Relaxed structures from a DFT study of Y on Al's site next to Zr on Al's site in Al2O3 (R-3c)

They can include metastable forms and reference structures, such as a clean host or a free molecule. Learned potentials proposed many of the starting structures, and made any amorphous part.

A periodic cell (Al74O114YZr, net moment 1 μB), relaxed in DD-r2SCAN (32.2% exact exchange):
190
Lattice="4.7188 10.8976 -4.2966 7.0782 -9.5354 -4.2966 -11.797 -1.3622 -4.2966" pbc="T T T"
O -0.736 -1.471 -11.811
O 1.641 0.115 -11.824
O -0.911 1.334 -11.846
Al 0.015 -0.007 -10.984
Al -0.022 -2.712 -10.497
Al -2.361 1.248 -10.508
Al 2.378 1.355 -10.517
O -1.627 -5.337 -9.666
O -3.796 -4.088 -9.676
O 0.906 -4.078 -9.659
O -1.641 -2.84 -9.659
O -4.005 -1.272 -9.659
O 0.723 -1.261 -9.663
O 5.444 -1.243 -9.66
O -1.437 -0.054 -9.659
O 3.28 0.005 -9.665
O -4.018 1.217 -9.672
O 0.759 1.211 -9.674
O 5.446 1.25 -9.673
O -1.516 2.632 -9.68
O 3.098 2.83 -9.685
O -4.042 4.083 -9.68
O 0.954 4.085 -9.672
O 3.066 -2.813 -9.62
Al -4.683 -5.446 -8.849
Al 0.003 -5.449 -8.827
Al -2.373 -1.384 -8.817
Al 7.076 -1.365 -8.827
Al 2.354 -1.346 -8.821
Al -4.817 2.665 -8.831
Al 0.099 2.669 -8.831
Al 4.711 2.711 -8.838
Al -2.362 6.925 -8.831
Al -4.676 -8.205 -8.385
Al -2.333 -4.079 -8.354
Al -4.727 -0.012 -8.355
Al -0.007 -0.021 -8.351
Al 4.721 -0.007 -8.36
Al 9.43 -0.027 -8.354
Al 2.373 4.085 -8.355
Al -4.726 8.186 -8.355
Al 2.361 -4.07 -8.344
Y -2.36 4.086 -8.158
O -5.219 -6.685 -7.556
O 8.616 3.775 -7.556
O -0.906 -9.52 -7.524
O -3.057 -8.294 -7.531
O -0.71 -6.695 -7.522
O -3.206 -5.414 -7.508
O 1.461 -5.449 -7.526
O -5.42 -4.18 -7.549
O -0.704 -4.193 -7.52
O 3.998 -4.202 -7.522
O -3.078 -2.626 -7.514
O 1.63 -2.612 -7.509
O 6.347 -2.629 -7.526
O -5.64 -1.36 -7.527
O -0.915 -1.374 -7.507
O 3.805 -1.355 -7.522
O 8.517 -1.382 -7.52
O -3.089 -0.156 -7.511
O 1.632 -0.123 -7.515
O 6.353 -0.125 -7.522
O -5.538 1.428 -7.539
O 8.711 1.396 -7.508
O -0.71 1.459 -7.498
O 4.005 1.457 -7.524
O -3.44 2.465 -7.475
O 1.531 2.663 -7.539
O 6.142 2.707 -7.531
O -5.461 3.971 -7.498
O -0.416 3.962 -7.475
O 3.997 3.969 -7.527
O -7.812 5.565 -7.507
O 1.679 5.577 -7.511
O -3.225 5.832 -7.475
O -5.67 6.839 -7.511
O -0.909 6.829 -7.498
O -3.073 8.167 -7.539
Zr -7.079 -6.811 -6.72
Al -2.339 -6.817 -6.688
Al 2.361 -6.821 -6.694
Al -4.721 -2.708 -6.687
Al 0.005 -2.725 -6.676
Al 4.708 -2.721 -6.694
Al 9.434 -2.729 -6.676
Al -2.36 1.284 -6.652
Al 2.384 1.333 -6.683
Al 7.062 1.347 -6.688
Al -7.116 1.354 -6.683
Al 4.705 5.439 -6.687
Al -4.787 5.488 -6.652
Al 0.067 5.487 -6.652
Al -2.348 9.571 -6.683
Al 2.363 -9.545 -6.213
Al -4.62 -5.393 -6.211
Al 0.005 -5.445 -6.21
Al 4.718 -5.449 -6.193
Al -2.361 -1.387 -6.201
Al 2.349 -1.361 -6.213
Al 7.078 -1.369 -6.21
Al -7.083 -1.342 -6.22
Al -9.432 2.732 -6.213
Al -4.749 2.678 -6.19
Al 0.054 2.721 -6.19
Al 4.703 2.711 -6.22
Al 2.38 6.823 -6.201
Al -2.385 6.86 -6.19
Al 6.98 6.869 -6.211
O 3.072 -8.077 -5.406
O 0.91 -6.818 -5.383
O 5.631 -6.81 -5.356
O -1.616 -5.557 -5.363
O 3.083 -5.559 -5.356
O 7.817 -5.56 -5.406
O -6.241 -5.353 -5.383
O 0.718 -3.968 -5.379
O 5.44 -3.978 -5.356
O -8.735 -3.941 -5.375
O -3.955 -3.942 -5.363
O -6.148 -2.673 -5.378
O -1.44 -2.725 -5.362
O 3.265 -2.709 -5.406
O -8.72 -1.456 -5.389
O -3.99 -1.468 -5.366
O 0.716 -1.465 -5.37
O 5.436 -1.466 -5.383
O -6.364 0.113 -5.369
O -1.641 0.1 -5.363
O 3.077 0.106 -5.376
O 5.62 1.35 -5.389
O -8.526 1.368 -5.376
O 0.92 1.355 -5.363
O -6.366 2.612 -5.363
O -1.644 2.63 -5.414
O 3.083 2.605 -5.369
O -3.979 4.195 -5.414
O 5.388 4.185 -5.378
O -1.457 5.434 -5.414
O 3.265 5.452 -5.366
O 0.733 6.702 -5.363
O 5.39 6.719 -5.363
O 3.079 8.289 -5.362
O 0.909 9.526 -5.37
O -3.816 1.338 -5.323
O 0.749 4.199 -5.323
Al 4.703 -8.207 -4.552
Al 2.338 -4.057 -4.552
Al -2.335 -4.088 -4.52
Al -9.423 0 -4.542
Al -4.731 -0.013 -4.525
Al -0.003 0.002 -4.531
Al 4.71 0.012 -4.542
Al -2.36 4.086 -4.529
Al 2.375 4.083 -4.525
Al 4.706 8.195 -4.52
Al 2.309 -6.833 -4.089
Al -4.698 -2.72 -4.054
Al -0.021 -2.705 -4.058
Al 4.724 -2.671 -4.089
Al -7.074 1.368 -4.063
Al 2.351 1.363 -4.063
Al 4.703 5.465 -4.054
Al -2.376 1.356 -4.048
Al 0.013 5.438 -4.048
O 1.61 -5.328 -3.252
O 3.679 -3.901 -3.26
O -0.907 -4.077 -3.217
O -3.072 -2.83 -3.211
O 1.571 -2.794 -3.211
O -5.429 -1.249 -3.219
O -0.737 -1.237 -3.223
O 3.991 -1.224 -3.234
O -3.273 -0.007 -3.212
O 1.433 0.008 -3.225
O -5.449 1.248 -3.226
O -0.732 1.266 -3.229
O 3.977 1.251 -3.227
O -3.08 2.839 -3.225
O 1.642 2.83 -3.226
O -0.92 4.087 -3.225
O 3.795 4.096 -3.219
O 1.641 5.342 -3.212
Al -2.363 -1.358 -2.38
Al 2.353 -1.341 -2.392
Al 0.007 2.731 -2.398
Al -0.007 0.003 -1.913
O 0.9 -1.345 -1.066
O -1.642 -0.118 -1.083
O 0.73 1.473 -1.086

A periodic cell (Al74O114YZr, charge -1, net moment 2 μB), relaxed in DD-r2SCAN (32.2% exact exchange):
190
Lattice="4.7188 10.8976 -4.2966 7.0782 -9.5354 -4.2966 -11.797 -1.3622 -4.2966" pbc="T T T"
O -0.809 1.254 -11.95
O -0.717 -1.507 -11.827
O 1.67 0.094 -11.822
Al 0.047 -0.054 -11
Al 0.01 -2.737 -10.499
Al 2.366 1.358 -10.514
Y -2.357 1.444 -10.364
O -1.626 -5.347 -9.666
O -3.798 -4.084 -9.66
O 0.922 -4.092 -9.663
O -1.628 -2.866 -9.657
O 3.098 -2.849 -9.657
O 0.808 -1.297 -9.689
O 5.434 -1.254 -9.662
O -3.997 -1.242 -9.677
O 3.277 -0.004 -9.675
O 0.735 1.25 -9.664
O 5.431 1.237 -9.683
O 3.085 2.83 -9.672
O -1.283 -0.222 -9.619
O -4.305 1.258 -9.633
O 0.982 4.116 -9.63
O -1.54 5.467 -9.553
O -3.907 4.157 -9.544
O -1.431 3.038 -9.388
Al -4.673 -5.457 -8.824
Al 0.005 -5.453 -8.832
Al -2.358 -1.405 -8.816
Al 2.388 -1.378 -8.837
Al 7.068 -1.366 -8.831
Al 4.693 2.696 -8.838
Al -4.792 2.771 -8.784
Al -2.351 6.858 -8.811
Al 0.13 2.738 -8.738
Al -4.676 -8.22 -8.38
Al 2.361 -4.09 -8.351
Al -4.772 0.01 -8.363
Al 4.707 -0.006 -8.367
Al 9.427 -0.038 -8.376
Al -4.715 8.163 -8.366
Al -2.33 -4.082 -8.35
Al 0.024 -0.042 -8.342
Al -2.282 4.145 -8.254
Al 2.39 4.121 -8.347
O 8.538 3.839 -7.787
O -3.074 -0.082 -7.567
O 8.616 1.356 -7.632
O 6.1 2.702 -7.555
O -0.9 -9.544 -7.528
O -3.041 -8.304 -7.528
O -5.154 -6.692 -7.55
O -0.722 -6.701 -7.52
O 1.442 -5.457 -7.532
O -3.193 -5.397 -7.49
O -5.435 -4.195 -7.512
O -0.702 -4.194 -7.518
O 3.998 -4.2 -7.516
O -3.079 -2.605 -7.522
O 1.638 -2.619 -7.519
O 6.352 -2.624 -7.5
O -5.64 -1.362 -7.526
O -0.904 -1.387 -7.476
O 3.807 -1.363 -7.532
O 8.517 -1.386 -7.519
O 1.646 -0.116 -7.517
O 6.329 -0.139 -7.527
O -5.471 1.477 -7.476
O -0.686 1.453 -7.487
O 3.969 1.461 -7.535
O -3.27 2.725 -7.517
O 1.487 2.742 -7.49
O -5.479 3.976 -7.477
O 3.991 3.981 -7.51
O -7.805 5.555 -7.509
O -3.066 5.583 -7.473
O 1.647 5.577 -7.501
O -5.623 6.795 -7.529
O -0.894 6.854 -7.466
O -3.082 8.068 -7.52
O -0.67 4.017 -7.37
Zr -7.058 -6.859 -6.746
Al -2.351 -6.811 -6.682
Al 2.357 -6.833 -6.726
Al -4.719 -2.715 -6.683
Al 0.01 -2.731 -6.669
Al 4.708 -2.726 -6.682
Al 9.439 -2.73 -6.672
Al 7.022 1.342 -6.724
Al -7.092 1.361 -6.672
Al -2.345 1.368 -6.681
Al 2.361 1.357 -6.67
Al -4.715 5.447 -6.674
Al 4.71 5.454 -6.672
Al -2.363 9.53 -6.688
Al 0.025 5.488 -6.634
Al 2.34 -9.568 -6.246
Al 4.705 -5.458 -6.198
Al -4.664 -5.421 -6.175
Al -0.002 -5.445 -6.219
Al -7.081 -1.357 -6.218
Al -2.347 -1.36 -6.207
Al 2.348 -1.356 -6.222
Al 7.078 -1.367 -6.206
Al -9.429 2.724 -6.21
Al -4.726 2.717 -6.192
Al 4.708 2.723 -6.206
Al 0.004 2.751 -6.155
Al -2.348 6.809 -6.189
Al 2.363 6.819 -6.201
Al 7.045 6.844 -6.208
O 3.035 -8.099 -5.497
O 0.875 -6.827 -5.397
O 5.636 -6.816 -5.374
O 7.827 -5.562 -5.405
O -1.608 -5.545 -5.352
O 3.034 -5.54 -5.423
O -8.716 -3.956 -5.368
O 0.71 -3.969 -5.377
O -3.97 -3.944 -5.362
O -6.156 -2.696 -5.368
O -1.448 -2.722 -5.36
O 3.261 -2.699 -5.42
O -8.711 -1.473 -5.381
O -3.991 -1.457 -5.392
O 0.719 -1.466 -5.374
O 5.439 -1.482 -5.368
O -6.363 0.106 -5.382
O -1.638 0.114 -5.375
O 3.059 0.106 -5.372
O 5.55 1.306 -5.398
O -8.519 1.36 -5.373
O -3.802 1.361 -5.379
O 0.914 1.369 -5.361
O -6.362 2.614 -5.36
O -1.638 2.613 -5.354
O 3.079 2.613 -5.366
O -3.991 4.19 -5.367
O 5.389 4.215 -5.355
O 3.257 5.459 -5.359
O 0.733 6.704 -5.351
O 5.416 6.712 -5.367
O 3.083 8.278 -5.371
O 0.894 9.492 -5.422
O 5.437 -3.997 -5.336
O 0.742 4.207 -5.319
O -1.438 5.466 -5.33
Al 4.651 -8.223 -4.598
Al 2.334 -4.051 -4.563
Al -4.726 0.004 -4.557
Al -2.348 -4.078 -4.523
Al -9.42 -0.011 -4.542
Al -0.001 0.003 -4.535
Al 4.687 -0.014 -4.54
Al -2.355 4.092 -4.522
Al 2.367 4.086 -4.521
Al 4.717 8.178 -4.531
Al 2.248 -6.815 -4.144
Al -4.709 -2.719 -4.057
Al -0.026 -2.709 -4.053
Al 4.718 -2.705 -4.069
Al -7.086 1.362 -4.066
Al -2.363 1.358 -4.062
Al 2.354 1.366 -4.055
Al 4.694 5.461 -4.051
Al 0.007 5.445 -4.03
O 3.639 -3.91 -3.306
O -3.281 -0.015 -3.259
O -5.458 1.244 -3.267
O 1.609 -5.337 -3.23
O -0.919 -4.08 -3.214
O -3.075 -2.83 -3.228
O 1.558 -2.792 -3.207
O -5.45 -1.253 -3.24
O -0.738 -1.239 -3.233
O 3.989 -1.232 -3.232
O 1.438 0.003 -3.228
O -0.726 1.257 -3.226
O 3.984 1.256 -3.221
O -3.08 2.834 -3.237
O 1.642 2.834 -3.228
O -0.917 4.087 -3.212
O 3.798 4.088 -3.216
O 1.643 5.343 -3.207
Al -2.37 -1.358 -2.4
Al 2.349 -1.356 -2.395
Al 0.006 2.73 -2.389
Al -0.006 0.003 -1.914
O 0.907 -1.35 -1.067
O -1.656 -0.133 -1.118
O 0.759 1.473 -1.114

A periodic cell (Al74O114YZr, charge +1), relaxed in r2SCAN:
190
Lattice="4.7594 10.9914 -4.332 7.1392 -9.6175 -4.332 -11.8986 -1.3739 -4.332" pbc="T T T"
O -0.749 -1.475 -11.903
O 1.649 0.122 -11.921
O -0.932 1.367 -11.923
Al 0.012 -0.002 -11.073
Al -0.028 -2.728 -10.578
Al -2.382 1.266 -10.57
Al 2.392 1.371 -10.599
O -3.833 -4.12 -9.753
O -4.05 1.235 -9.762
O 0.745 1.241 -9.759
O 5.494 1.263 -9.753
O 3.122 2.858 -9.765
O 0.955 4.119 -9.762
O -1.646 -5.383 -9.741
O 0.914 -4.113 -9.739
O -1.657 -2.863 -9.735
O 3.087 -2.837 -9.699
O -4.037 -1.278 -9.742
O 0.724 -1.262 -9.74
O 5.491 -1.252 -9.74
O -1.454 -0.038 -9.729
O 3.303 0.01 -9.743
O -1.596 2.743 -9.735
O -3.966 4.131 -9.735
O -1.579 5.49 -9.735
Al -4.72 -5.487 -8.928
Al 0.001 -5.497 -8.903
Al -2.395 -1.397 -8.887
Al 2.371 -1.352 -8.894
Al 7.137 -1.375 -8.903
Al -4.834 2.691 -8.907
Al 0.086 2.712 -8.907
Al 4.75 2.732 -8.914
Al -2.392 6.962 -8.907
Al -4.711 -8.29 -8.465
Al -2.357 -4.12 -8.417
Al 2.377 -4.096 -8.41
Al -4.773 -0.016 -8.42
Al -0.007 -0.015 -8.414
Al 4.762 -0.006 -8.427
Al 9.509 -0.021 -8.417
Al 2.399 4.118 -8.42
Al -4.767 8.262 -8.42
Y -2.38 4.122 -7.995
O -0.919 -9.597 -7.586
O -3.091 -8.361 -7.595
O -5.32 -6.763 -7.619
O -0.716 -6.751 -7.584
O -3.26 -5.474 -7.574
O 1.479 -5.494 -7.595
O -5.478 -4.238 -7.591
O -0.713 -4.231 -7.579
O 4.033 -4.239 -7.593
O -3.108 -2.659 -7.571
O 6.401 -2.657 -7.595
O 1.643 -2.633 -7.567
O -5.69 -1.381 -7.589
O -0.926 -1.383 -7.566
O 3.837 -1.367 -7.582
O 8.59 -1.39 -7.579
O -3.12 -0.169 -7.571
O 1.645 -0.121 -7.577
O 6.41 -0.127 -7.584
O -5.59 1.438 -7.602
O 8.787 1.438 -7.574
O -0.724 1.486 -7.572
O 4.046 1.472 -7.586
O -3.477 2.447 -7.552
O 1.549 2.684 -7.602
O 6.203 2.735 -7.595
O 8.701 3.866 -7.619
O -5.491 4.005 -7.572
O -0.381 4.009 -7.552
O 4.04 4.006 -7.589
O -7.875 5.614 -7.566
O 1.705 5.626 -7.571
O -3.282 5.909 -7.552
O -5.726 6.908 -7.571
O -0.926 6.873 -7.572
O -3.1 8.243 -7.602
Zr -7.14 -6.87 -6.801
Al 2.379 -6.879 -6.76
Al 4.751 -2.744 -6.76
Al -2.359 -6.877 -6.747
Al 9.518 -2.751 -6.732
Al -4.764 -2.737 -6.741
Al 0.002 -2.747 -6.732
Al -2.379 1.274 -6.709
Al 2.413 1.344 -6.743
Al -7.182 1.359 -6.743
Al 7.122 1.359 -6.747
Al -4.847 5.544 -6.709
Al 0.085 5.546 -6.709
Al 4.751 5.486 -6.741
Al -2.371 9.661 -6.743
Al 2.384 -9.626 -6.26
Al -0.001 -5.491 -6.261
Al 4.759 -5.496 -6.263
Al -7.143 -1.362 -6.267
Al 2.37 -1.374 -6.26
Al 7.143 -1.377 -6.261
Al 4.75 2.738 -6.267
Al -9.515 2.755 -6.26
Al -4.666 -5.444 -6.238
Al -2.384 -1.408 -6.246
Al -4.799 2.684 -6.243
Al 0.074 2.746 -6.243
Al -2.416 6.935 -6.243
Al 2.411 6.883 -6.246
Al 7.047 6.925 -6.238
O -1.661 2.672 -5.497
O -3.995 4.224 -5.497
O -1.484 5.469 -5.497
O 3.102 -8.138 -5.442
O 0.918 -6.872 -5.428
O 5.671 -6.866 -5.397
O -1.635 -5.605 -5.41
O 3.117 -5.601 -5.397
O 7.875 -5.61 -5.442
O -8.805 -3.98 -5.43
O -4 -3.988 -5.397
O 0.724 -4.007 -5.421
O 5.489 -4.021 -5.397
O -1.452 -2.752 -5.403
O -6.207 -2.723 -5.427
O 3.3 -2.74 -5.442
O -8.796 -1.473 -5.433
O -4.029 -1.49 -5.408
O 0.725 -1.482 -5.409
O 5.488 -1.482 -5.428
O -6.421 0.108 -5.411
O -1.655 0.1 -5.407
O 3.106 0.106 -5.421
O -3.847 1.344 -5.367
O -8.601 1.378 -5.421
O 0.929 1.366 -5.408
O 5.673 1.362 -5.433
O -6.421 2.633 -5.408
O 3.116 2.629 -5.411
O 0.759 4.24 -5.367
O 5.461 4.23 -5.427
O 3.304 5.499 -5.408
O 0.74 6.76 -5.407
O 5.453 6.773 -5.397
O 3.108 8.362 -5.403
O 0.92 9.612 -5.409
Al 4.747 -8.283 -4.596
Al -2.353 -4.124 -4.555
Al 2.351 -4.092 -4.596
Al -9.502 0 -4.582
Al -4.775 -0.019 -4.562
Al 0 0.001 -4.571
Al 4.75 0.015 -4.582
Al -2.38 4.122 -4.571
Al 2.403 4.118 -4.562
Al 4.747 8.267 -4.555
Al 2.314 -6.889 -4.133
Al -4.744 -2.747 -4.082
Al -0.014 -2.729 -4.085
Al 4.775 -2.682 -4.133
Al -7.136 1.379 -4.095
Al -2.402 1.359 -4.078
Al 2.373 1.374 -4.095
Al 0.023 5.484 -4.078
Al 4.749 5.509 -4.082
O 1.649 -5.373 -3.259
O 3.756 -3.974 -3.287
O 4.026 -1.244 -3.263
O 1.444 0.007 -3.252
O -5.495 1.258 -3.25
O -0.742 1.28 -3.263
O 4.011 1.255 -3.254
O -3.106 2.864 -3.261
O 1.657 2.856 -3.25
O -0.928 4.122 -3.261
O -0.904 -4.11 -3.239
O -3.1 -2.858 -3.234
O 1.611 -2.834 -3.242
O -5.478 -1.262 -3.245
O -0.74 -1.25 -3.247
O -3.302 -0.009 -3.235
O 3.831 4.131 -3.245
O 1.658 5.389 -3.235
Al -2.382 -1.373 -2.4
Al 2.375 -1.352 -2.415
Al 0.008 2.752 -2.428
Al -0.005 -0.003 -1.929
O 0.912 -1.362 -1.078
O -1.652 -0.117 -1.089
O 0.732 1.483 -1.096

A periodic cell (Al74O114YZr, net moment 1 μB), relaxed in r2SCAN:
190
Lattice="4.7594 10.9914 -4.332 7.1392 -9.6175 -4.332 -11.8986 -1.3739 -4.332" pbc="T T T"
O -0.742 -1.484 -11.908
O 1.656 0.115 -11.921
O -0.918 1.343 -11.946
Al 0.015 -0.007 -11.077
Al -0.021 -2.736 -10.581
Al -2.38 1.259 -10.593
Al 2.398 1.367 -10.601
O -3.829 -4.123 -9.756
O -4.051 1.229 -9.752
O 0.765 1.222 -9.754
O 5.493 1.261 -9.752
O -1.525 2.652 -9.767
O 3.124 2.855 -9.765
O -4.081 4.115 -9.767
O 0.96 4.121 -9.752
O -1.642 -5.383 -9.745
O 0.914 -4.113 -9.739
O -1.655 -2.865 -9.738
O 3.093 -2.838 -9.699
O -4.04 -1.282 -9.739
O 0.729 -1.271 -9.742
O 5.491 -1.254 -9.739
O -1.449 -0.055 -9.739
O 3.308 0.005 -9.745
Al -4.725 -5.492 -8.924
Al 0.003 -5.495 -8.902
Al -2.393 -1.396 -8.891
Al 2.374 -1.358 -8.896
Al 7.137 -1.377 -8.902
Al -4.858 2.689 -8.904
Al 0.099 2.692 -8.904
Al 4.752 2.735 -8.913
Al -2.382 6.984 -8.904
Al -4.718 -8.276 -8.452
Al -2.354 -4.115 -8.421
Al 2.382 -4.105 -8.411
Al -4.767 -0.012 -8.422
Al -0.007 -0.022 -8.417
Al 4.762 -0.007 -8.426
Al 9.511 -0.027 -8.421
Al 2.393 4.121 -8.422
Al -4.766 8.255 -8.422
Y -2.38 4.122 -8.24
O -0.914 -9.602 -7.586
O -3.085 -8.366 -7.593
O -0.717 -6.753 -7.584
O -5.273 -6.743 -7.618
O -3.237 -5.462 -7.57
O 1.473 -5.495 -7.587
O -5.465 -4.215 -7.614
O -0.711 -4.229 -7.581
O 4.032 -4.238 -7.583
O 6.402 -2.651 -7.587
O -3.104 -2.648 -7.576
O 1.644 -2.635 -7.57
O -5.688 -1.371 -7.589
O -0.923 -1.386 -7.569
O 3.838 -1.367 -7.583
O 8.59 -1.393 -7.581
O -3.114 -0.156 -7.573
O 1.647 -0.124 -7.577
O 6.408 -0.126 -7.584
O -5.584 1.441 -7.602
O 8.786 1.411 -7.57
O -0.716 1.471 -7.56
O 4.039 1.47 -7.586
O 1.543 2.687 -7.602
O 6.196 2.732 -7.593
O 8.695 3.816 -7.618
O -5.508 4.006 -7.56
O 4.031 4.003 -7.589
O -7.879 5.613 -7.569
O 1.691 5.625 -7.573
O -5.718 6.896 -7.573
O -0.917 6.888 -7.56
O -3.1 8.236 -7.602
O -3.469 2.49 -7.535
O -0.424 3.995 -7.535
O -3.249 5.88 -7.535
Zr -7.14 -6.87 -6.767
Al 2.381 -6.88 -6.752
Al 4.749 -2.745 -6.752
Al -2.36 -6.876 -6.745
Al 9.515 -2.753 -6.733
Al -4.762 -2.731 -6.745
Al 0.005 -2.748 -6.733
Al -2.38 1.299 -6.71
Al 2.404 1.345 -6.741
Al -7.177 1.366 -6.741
Al 7.123 1.359 -6.745
Al -4.825 5.533 -6.71
Al 0.064 5.533 -6.71
Al 4.745 5.485 -6.745
Al -2.368 9.653 -6.741
Al 2.383 -9.626 -6.262
Al 0.005 -5.492 -6.259
Al -4.661 -5.438 -6.261
Al -7.143 -1.354 -6.269
Al 2.37 -1.373 -6.262
Al 7.139 -1.381 -6.259
Al 4.743 2.734 -6.269
Al -9.514 2.755 -6.262
Al 7.039 6.927 -6.261
Al 4.759 -5.496 -6.243
Al -2.381 -1.398 -6.249
Al -4.788 2.703 -6.238
Al 0.052 2.745 -6.238
Al -2.405 6.916 -6.238
Al 2.4 6.881 -6.249
O -1.657 2.65 -5.454
O -4.016 4.231 -5.454
O -1.468 5.483 -5.454
O 3.099 -8.146 -5.448
O 0.918 -6.877 -5.427
O 5.68 -6.869 -5.4
O -1.631 -5.605 -5.407
O 3.109 -5.607 -5.4
O 7.884 -5.608 -5.449
O -6.295 -5.394 -5.435
O -8.809 -3.977 -5.42
O -3.989 -3.975 -5.407
O 0.724 -4.002 -5.424
O 5.488 -4.012 -5.4
O -6.201 -2.696 -5.422
O -1.452 -2.749 -5.406
O 3.294 -2.734 -5.449
O -8.795 -1.47 -5.433
O -4.024 -1.48 -5.41
O 0.722 -1.478 -5.413
O 5.483 -1.479 -5.427
O -6.419 0.115 -5.413
O -1.655 0.101 -5.407
O 3.104 0.107 -5.42
O -3.849 1.35 -5.367
O -8.599 1.379 -5.42
O 0.928 1.367 -5.407
O 5.669 1.362 -5.433
O -6.42 2.634 -5.407
O 3.109 2.627 -5.413
O 0.755 4.236 -5.367
O 5.434 4.221 -5.422
O 3.293 5.499 -5.41
O 0.739 6.76 -5.407
O 5.436 6.777 -5.407
O 3.105 8.36 -5.406
O 0.917 9.608 -5.413
Al 4.745 -8.276 -4.592
Al -2.355 -4.122 -4.559
Al 2.358 -4.094 -4.592
Al -9.505 0 -4.581
Al -4.771 -0.012 -4.564
Al -0.003 0.002 -4.57
Al 4.751 0.012 -4.581
Al -2.38 4.122 -4.571
Al 2.395 4.118 -4.564
Al 4.746 8.265 -4.559
Al 2.33 -6.89 -4.12
Al -4.738 -2.743 -4.085
Al -0.02 -2.728 -4.089
Al 4.766 -2.695 -4.12
Al -7.135 1.38 -4.094
Al -2.396 1.368 -4.079
Al 2.372 1.375 -4.094
Al 0.012 5.485 -4.079
Al 4.743 5.512 -4.085
O 1.622 -5.373 -3.282
O 3.716 -3.943 -3.286
O 4.027 -1.237 -3.261
O 1.446 0.008 -3.252
O -5.496 1.259 -3.251
O -0.738 1.276 -3.255
O 4.012 1.262 -3.254
O -3.107 2.863 -3.251
O 1.656 2.855 -3.251
O -0.928 4.122 -3.251
O -0.915 -4.112 -3.244
O -3.099 -2.854 -3.237
O 1.588 -2.82 -3.238
O -5.476 -1.259 -3.245
O -0.743 -1.248 -3.249
O -3.301 -0.007 -3.238
O 3.827 4.131 -3.245
O 1.655 5.388 -3.238
Al -2.383 -1.369 -2.401
Al 2.374 -1.353 -2.413
Al 0.007 2.754 -2.42
Al -0.007 0.002 -1.927
O 0.909 -1.357 -1.075
O -1.657 -0.12 -1.092
O 0.736 1.486 -1.095
